- monoclinic hafnium titanium sulfide Hf2TiS6 in C2/m, nanosheet, 2-layer slab: HSE06 calculated bandgap energy 1.40 eV
- orthorhombic Hg2ZnTeS2 in Imm2, (100) slab, d_slab = 6.4 Å: HSE06 calculated bandgap energy 2.07 eV